Li3PTe2S2 (Pc) by PBEsol → average distance from the Li site to the atoms in its nearest-neighbour shell 2.639 Å
In2Li2Te3S (#5) by PBEsol → average distance from the Li site to the atoms in its nearest-neighbour shell 2.399 Å
K2Li2CuPdS4 (Cm) by r2SCAN → average distance from the Li site to the atoms in its nearest-neighbour shell 2.586 Å